First-principles data

compound  symmetry  functional  phonon free energy at 50 K [meV/atom]  phonon free energy at 100 K [meV/atom]  phonon free energy at 200 K [meV/atom]  phonon free energy at 298 K [meV/atom]  phonon free energy at 600 K [meV/atom]  phonon free energy at 1000 K [meV/atom]
Mn1 O8 V3  #8  r2SCAN+U  71  70  63  48  -31  -191